According to harmonic transition-state theory on rev-vdW-DF2, the reaction SiI* + H* → HI* + Si* on Si-terminated Mo3Si(110) (remark: this method missed its lab check on barriers; the path may rise further; only an estimate, as no saddle converged) has a log10 of the forward rate constant in s⁻¹ (200 °C, per site at unit coverages) of -0.1, a log10 of the forward rate constant in s⁻¹ (300 °C, per site at unit coverages) of 2.4, a log10 of the forward rate constant in s⁻¹ (400 °C, per site at unit coverages) of 4.1 and a log10 of the backward rate constant in s⁻¹ (300 °C, per site at unit coverages) of 6.2.
At the harmonic transition-state theory on rev-vdW-DF2 level, *CCF2 → *CCF + *F over Ir(111) (remark: this method missed its lab check on barriers) shows a log10 of the forward rate constant in s⁻¹ (200 °C) of 3.7, a log10 of the forward rate constant in s⁻¹ (300 °C) of 5.3, a log10 of the forward rate constant in s⁻¹ (400 °C) of 6.4 and a log10 of the backward rate constant in s⁻¹ (300 °C, per site at unit coverages) of 10.6.
At the harmonic transition-state theory on RPBE//rev-vdW-DF2 level, *SiH2(CH3)2 → *SiH(CH3)2 + *H over Mo(110) (remark: it probably has a faster way to split) shows a log10 of the forward rate constant in s⁻¹ (200 °C) of 12.7, a log10 of the forward rate constant in s⁻¹ (300 °C) of 12.7, a log10 of the forward rate constant in s⁻¹ (400 °C) of 12.7, a log10 of the backward rate constant in s⁻¹ (300 °C, per site at unit coverages) of 10.4 and a log10 of the reaction probability per collision from the gas (300 °C) of 0.0.
At the harmonic transition-state theory on RPBE//rev-vdW-DF2 level, the reaction Ru(C2H5)Cl3* + H* → RuCl3* + C2H6* on Ru(0001) (remark: only an estimate, as no saddle converged; further bonds break past the saddle) shows a log10 of the forward rate constant in s⁻¹ (200 °C, per site at unit coverages) of 6.3, a log10 of the forward rate constant in s⁻¹ (300 °C, per site at unit coverages) of 7.7, a log10 of the forward rate constant in s⁻¹ (400 °C, per site at unit coverages) of 8.6 and a log10 of the backward rate constant in s⁻¹ (300 °C, per site at unit coverages) of 7.6.
According to harmonic transition-state theory on rev-vdW-DF2, dissociation of adsorbed Si2Cl6 into SiCl2SiCl3* and Cl* on Si-terminated CoSi2(111) (remark: this method missed its lab check on barriers) has a log10 of the forward rate constant in s⁻¹ (200 °C) of 3.6, a log10 of the forward rate constant in s⁻¹ (300 °C) of 5.2, a log10 of the forward rate constant in s⁻¹ (400 °C) of 6.2, a log10 of the backward rate constant in s⁻¹ (300 °C, per site at unit coverages) of -2.8 and a log10 of the reaction probability per collision from the gas (300 °C) of -8.0.
According to harmonic transition-state theory on RPBE//rev-vdW-DF2, the reaction ScCl* → Sc* + Cl* on Sc/Si-terminated ScSi(010) (axes c < a < b) (remark: the program warned about an electronic state) has a log10 of the forward rate constant in s⁻¹ (200 °C) of 4.7, a log10 of the forward rate constant in s⁻¹ (300 °C) of 6.1, a log10 of the forward rate constant in s⁻¹ (400 °C) of 7.1 and a log10 of the backward rate constant in s⁻¹ (300 °C, per site at unit coverages) of 11.1.
According to harmonic transition-state theory on RPBE//rev-vdW-DF2, CH2NH* → CH2N* + H* on the Si/Ti-terminated C54-TiSi2(131) surface (lattice parameters a < b < c) has a log10 of the forward rate constant in s⁻¹ (200 °C) of -0.6, a log10 of the forward rate constant in s⁻¹ (300 °C) of 1.9, a log10 of the forward rate constant in s⁻¹ (400 °C) of 3.6, a log10 of the backward rate constant in s⁻¹ (300 °C, per site at unit coverages) of -0.9 and a log10 of the reaction probability per collision from the gas (300 °C) of -3.9.
At the harmonic transition-state theory on optB88-vdW//rev-vdW-DF2 level, the reaction Al(CH3CH(CH2)CH3)3Cl* → Al(CH3CH(CH2)CH3)2Cl* + CH3CH(CH2)CH3* on Al/Rh-terminated RhAl(110) (remark: the same calculation in rev-vdW-DF2 missed its lab check on barriers) shows a log10 of the forward rate constant in s⁻¹ (200 °C) of 9.2, a log10 of the forward rate constant in s⁻¹ (300 °C) of 9.9 and a log10 of the forward rate constant in s⁻¹ (400 °C) of 10.4.
At the harmonic transition-state theory on r2SCAN+rVV10//rev-vdW-DF2 level, *HCOOH → *COOH + *H over W(110) (remark: the same calculation in rev-vdW-DF2 missed its lab check on barriers) shows a log10 of the forward rate constant in s⁻¹ (200 °C) of 10.0, a log10 of the forward rate constant in s⁻¹ (300 °C) of 10.7, a log10 of the forward rate constant in s⁻¹ (400 °C) of 11.1, a log10 of the backward rate constant in s⁻¹ (300 °C, per site at unit coverages) of 4.3 and a log10 of the reaction probability per collision from the gas (300 °C) of 0.0.
At the harmonic transition-state theory on RPBE//rev-vdW-DF2 level, C2H2(ads) → 2 CH(ads) on Rh(111) with 11.9 preadsorbed O atoms per nm² (slab area 1.01 × 10⁻¹⁴ cm² per cell) (remark: the layer rearranges into a higher form than its reference, and a lower one may exist) shows a log10 of the forward rate constant in s⁻¹ (200 °C) of -3.6, a log10 of the forward rate constant in s⁻¹ (300 °C) of -0.7, a log10 of the forward rate constant in s⁻¹ (400 °C) of 1.4 and a log10 of the backward rate constant in s⁻¹ (300 °C, per site at unit coverages) of -2.0.
At the harmonic transition-state theory on rev-vdW-DF2 level, breakdown of CH3CH already adsorbed on nickel (111) into CH3* and CH* (remark: this method missed its lab check on barriers) shows a log10 of the forward rate constant in s⁻¹ (200 °C) of 3.0, a log10 of the forward rate constant in s⁻¹ (300 °C) of 4.8, a log10 of the forward rate constant in s⁻¹ (400 °C) of 6.0 and a log10 of the backward rate constant in s⁻¹ (300 °C, per site at unit coverages) of 3.8.
According to harmonic transition-state theory on rev-vdW-DF2, the reaction star-C4* → CCC* + C* on Si-terminated MnP-type RhSi(011) (axes b < a < c) (star-C4: three bare carbon atoms around a fourth) (remark: this method missed its lab check on barriers) has a log10 of the forward rate constant in s⁻¹ (200 °C) of 3.1, a log10 of the forward rate constant in s⁻¹ (300 °C) of 4.9, a log10 of the forward rate constant in s⁻¹ (400 °C) of 6.2 and a log10 of the backward rate constant in s⁻¹ (300 °C, per site at unit coverages) of 1.7.
At the harmonic transition-state theory on rev-vdW-DF2 level, the dissociation of adsorbed HI into adsorbed H and I on Si-terminated tetragonal WSi2(112) (remark: this method missed its lab check on barriers) shows a log10 of the forward rate constant in s⁻¹ (200 °C) of 12.7, a log10 of the forward rate constant in s⁻¹ (300 °C) of 12.6, a log10 of the forward rate constant in s⁻¹ (400 °C) of 12.6, a log10 of the backward rate constant in s⁻¹ (300 °C, per site at unit coverages) of -2.6 and a log10 of the reaction probability per collision from the gas (300 °C) of -0.1.
According to harmonic transition-state theory on r2SCAN+rVV10//rev-vdW-DF2, Ir(CH3C(CH2)CH3)F5* → IrF5* + CH3C(CH2)CH3* on the Al/Ir-terminated IrAl(110) surface (remark: the same calculation in rev-vdW-DF2 missed its lab check on barriers; the path may rise further; only an estimate, as no saddle converged) has a log10 of the forward rate constant in s⁻¹ (200 °C) of 10.3, a log10 of the forward rate constant in s⁻¹ (300 °C) of 10.7, a log10 of the forward rate constant in s⁻¹ (400 °C) of 10.9 and a log10 of the backward rate constant in s⁻¹ (300 °C, per site at unit coverages) of 3.5.
According to harmonic transition-state theory on rev-vdW-DF2, the elementary step TiCl2(ads) + H(ads) → TiCl(ads) + HCl(ads) on the Al-terminated (110) surface of Al3Ti (remark: this method missed its lab check on barriers) has a log10 of the forward rate constant in s⁻¹ (200 °C, per site at unit coverages) of -7.1, a log10 of the forward rate constant in s⁻¹ (300 °C, per site at unit coverages) of -3.3, a log10 of the forward rate constant in s⁻¹ (400 °C, per site at unit coverages) of -0.7 and a log10 of the backward rate constant in s⁻¹ (300 °C, per site at unit coverages) of 12.0.
At the harmonic transition-state theory on RPBE//rev-vdW-DF2 level, *NiCl2 → *NiCl + *Cl on the Ni/Si-terminated NiSi(111) facet (remark: it probably has a faster way to split) shows a log10 of the forward rate constant in s⁻¹ (200 °C) of 10.7, a log10 of the forward rate constant in s⁻¹ (300 °C) of 11.0, a log10 of the forward rate constant in s⁻¹ (400 °C) of 11.2, a log10 of the backward rate constant in s⁻¹ (300 °C, per site at unit coverages) of 3.3 and a log10 of the reaction probability per collision from the gas (300 °C) of 0.0.
According to harmonic transition-state theory on rev-vdW-DF2, the reaction Ru(acac)* → Ru(CH3C(O)CC(CH3)O)* + H* on Ru/Si-terminated CsCl-type RuSi(110) (acac: acetylacetonate) (remark: this method missed its lab check on barriers; the barrier may be too low, as DFT didn't follow the whole path) has a log10 of the forward rate constant in s⁻¹ (200 °C) of 3.3, a log10 of the forward rate constant in s⁻¹ (300 °C) of 4.8, a log10 of the forward rate constant in s⁻¹ (400 °C) of 5.9 and a log10 of the backward rate constant in s⁻¹ (300 °C, per site at unit coverages) of 5.2.
According to harmonic transition-state theory on rev-vdW-DF2, dissociation of adsorbed AlH2Cl into AlH2* and Cl* on Al-terminated Al3Ta(110) (remark: this method missed its lab check on barriers) has a log10 of the forward rate constant in s⁻¹ (200 °C) of 7.5, a log10 of the forward rate constant in s⁻¹ (300 °C) of 8.4, a log10 of the forward rate constant in s⁻¹ (400 °C) of 9.1, a log10 of the backward rate constant in s⁻¹ (300 °C, per site at unit coverages) of 12.4 and a log10 of the reaction probability per collision from the gas (300 °C) of 0.0.
According to harmonic transition-state theory on rev-vdW-DF2, the reaction Al(N(CH3)2)2(dmap)* → Al(N(CH3)2)(dmap)* + N(CH3)2* on Al/Ni-terminated NiAl(110) (dmap: 1-dimethylamino-2-propoxide) (remark: this method missed its lab check on barriers) has a log10 of the forward rate constant in s⁻¹ (200 °C) of 6.6, a log10 of the forward rate constant in s⁻¹ (300 °C) of 7.5, a log10 of the forward rate constant in s⁻¹ (400 °C) of 8.2, a log10 of the backward rate constant in s⁻¹ (300 °C, per site at unit coverages) of 8.2 and a log10 of the reaction probability per collision from the gas (300 °C) of 0.0.
At the harmonic transition-state theory on r2SCAN+rVV10//rev-vdW-DF2 level, the reaction Ta(CH3O)3(NH2)* → Ta(CH3O)3* + NH2* on N-terminated ε-TaN(10-11) (remark: the same calculation in rev-vdW-DF2 missed its lab check on barriers) shows a log10 of the forward rate constant in s⁻¹ (200 °C) of 5.7, a log10 of the forward rate constant in s⁻¹ (300 °C) of 7.3, a log10 of the forward rate constant in s⁻¹ (400 °C) of 8.5 and a log10 of the backward rate constant in s⁻¹ (300 °C, per site at unit coverages) of 4.6.
At the harmonic transition-state theory on r2SCAN+rVV10//rev-vdW-DF2 level, SiH2Cl2* → SiHCl2* + H* on Si-terminated HfSi(210) (b < c < a) (remark: the same calculation in rev-vdW-DF2 missed its lab check on barriers; it probably has a faster way to split) shows a log10 of the forward rate constant in s⁻¹ (200 °C) of 11.4, a log10 of the forward rate constant in s⁻¹ (300 °C) of 11.7, a log10 of the forward rate constant in s⁻¹ (400 °C) of 11.9, a log10 of the backward rate constant in s⁻¹ (300 °C, per site at unit coverages) of 10.1 and a log10 of the reaction probability per collision from the gas (300 °C) of 0.0.
At the harmonic transition-state theory on optB88-vdW//rev-vdW-DF2 level, the reaction AlH2(Cp)* → AlH(Cp)* + H* on Al-terminated RuAl(100) (remark: the same calculation in rev-vdW-DF2 missed its lab check on barriers; the saddle has no imaginary mode on a rigid slab) shows a log10 of the forward rate constant in s⁻¹ (200 °C) of 3.1, a log10 of the forward rate constant in s⁻¹ (300 °C) of 4.9, a log10 of the forward rate constant in s⁻¹ (400 °C) of 6.1, a log10 of the backward rate constant in s⁻¹ (300 °C, per site at unit coverages) of 10.8 and a log10 of the reaction probability per collision from the gas (300 °C) of 0.0.
At the harmonic transition-state theory on RPBE//rev-vdW-DF2 level, SiBr2Cl2* → SiBrCl2* + Br* on Si-terminated TiSi(210) (b < c < a) (remark: the saddle is mainly another motion than the bond's breaking; the reactant is unbound in this method, so this means little) shows a log10 of the forward rate constant in s⁻¹ (200 °C) of 9.3, a log10 of the forward rate constant in s⁻¹ (300 °C) of 9.9 and a log10 of the forward rate constant in s⁻¹ (400 °C) of 10.3.
At the harmonic transition-state theory on rev-vdW-DF2 level, the reaction CH2C(O)CHC(O)CHO* → CH2C(O)CHC(O)CO* + H* on Cu(111) (remark: this method missed its lab check on barriers) shows a log10 of the forward rate constant in s⁻¹ (200 °C) of 4.9, a log10 of the forward rate constant in s⁻¹ (300 °C) of 6.4, a log10 of the forward rate constant in s⁻¹ (400 °C) of 7.4 and a log10 of the backward rate constant in s⁻¹ (300 °C, per site at unit coverages) of 9.5.
According to harmonic transition-state theory on RPBE//rev-vdW-DF2, the reaction CH3NH* → CH3* + NH* on Si-terminated Mo5Si3(110) has a log10 of the forward rate constant in s⁻¹ (200 °C) of -11.8, a log10 of the forward rate constant in s⁻¹ (300 °C) of -7.3, a log10 of the forward rate constant in s⁻¹ (400 °C) of -4.1 and a log10 of the backward rate constant in s⁻¹ (300 °C, per site at unit coverages) of -10.1.
According to harmonic transition-state theory on rev-vdW-DF2, the dissociation of adsorbed MoONCl3 into adsorbed MoONCl2 and Cl on Mo/N-terminated β-Mo2N(001) (remark: this method missed its lab check on barriers) has a log10 of the forward rate constant in s⁻¹ (200 °C) of 9.9, a log10 of the forward rate constant in s⁻¹ (300 °C) of 10.4, a log10 of the forward rate constant in s⁻¹ (400 °C) of 10.7 and a log10 of the backward rate constant in s⁻¹ (300 °C, per site at unit coverages) of -2.1.
At the harmonic transition-state theory on RPBE//rev-vdW-DF2 level, *CH3CCHCCH3 → *CH3CCHCCH2 + *H on the Co/Si-terminated CoSi(100) facet shows a log10 of the forward rate constant in s⁻¹ (200 °C) of 11.5, a log10 of the forward rate constant in s⁻¹ (300 °C) of 11.9, a log10 of the forward rate constant in s⁻¹ (400 °C) of 12.2 and a log10 of the backward rate constant in s⁻¹ (300 °C, per site at unit coverages) of 9.9.
At the harmonic transition-state theory on r2SCAN+rVV10//rev-vdW-DF2 level, dissociation of adsorbed SiClF into SiCl* and F* on Si-terminated NbSi2(10-12) (remark: the same calculation in rev-vdW-DF2 missed its lab check on barriers; the surface itself rearranges) shows a log10 of the forward rate constant in s⁻¹ (200 °C) of 7.0, a log10 of the forward rate constant in s⁻¹ (300 °C) of 7.9, a log10 of the forward rate constant in s⁻¹ (400 °C) of 8.5 and a log10 of the backward rate constant in s⁻¹ (300 °C, per site at unit coverages) of 4.3.
At the harmonic transition-state theory on r2SCAN+rVV10//rev-vdW-DF2 level, the reaction Mo((CH3)3CN)(N(CH3)2)2* → Mo((CH3)3CN)(N(CH3)2)* + N(CH3)2* on Si-terminated tetragonal MoSi2(112) (remark: the same calculation in rev-vdW-DF2 missed its lab check on barriers; the barrier may be too low, as DFT didn't follow the whole path) shows a log10 of the forward rate constant in s⁻¹ (200 °C) of 10.6, a log10 of the forward rate constant in s⁻¹ (300 °C) of 11.1, a log10 of the forward rate constant in s⁻¹ (400 °C) of 11.5 and a log10 of the backward rate constant in s⁻¹ (300 °C, per site at unit coverages) of 2.5.
According to harmonic transition-state theory on optB88-vdW//rev-vdW-DF2, the reaction Zr(N(CH3)2)* → Zr(CH3NCH2)* + H* on Si-terminated ZrSi2(021) (axes c < a < b) (remark: the same calculation in rev-vdW-DF2 missed its lab check on barriers; the barrier may be too low, as DFT didn't follow the whole path) has a log10 of the forward rate constant in s⁻¹ (200 °C) of 3.2, a log10 of the forward rate constant in s⁻¹ (300 °C) of 4.7, a log10 of the forward rate constant in s⁻¹ (400 °C) of 5.9 and a log10 of the backward rate constant in s⁻¹ (300 °C, per site at unit coverages) of 7.3.
According to harmonic transition-state theory on optB88-vdW//rev-vdW-DF2, the reaction AlH2(Cp)* → AlH2* + (Cp)* on Al/Sc-terminated Al3Sc(111) (remark: the same calculation in rev-vdW-DF2 missed its lab check on barriers) has a log10 of the forward rate constant in s⁻¹ (200 °C) of 11.3, a log10 of the forward rate constant in s⁻¹ (300 °C) of 11.6, a log10 of the forward rate constant in s⁻¹ (400 °C) of 11.8, a log10 of the backward rate constant in s⁻¹ (300 °C, per site at unit coverages) of 3.6 and a log10 of the reaction probability per collision from the gas (300 °C) of 0.0.
According to harmonic transition-state theory on optB88-vdW//rev-vdW-DF2, Ir(PF3)4* → Ir(PF3)3* + PF3* on Si-terminated IrSi(011) (b < a < c) (remark: the same calculation in rev-vdW-DF2 missed its lab check on barriers) has a log10 of the forward rate constant in s⁻¹ (200 °C) of 9.8, a log10 of the forward rate constant in s⁻¹ (300 °C) of 10.2, a log10 of the forward rate constant in s⁻¹ (400 °C) of 10.6 and a log10 of the backward rate constant in s⁻¹ (300 °C, per site at unit coverages) of -5.3.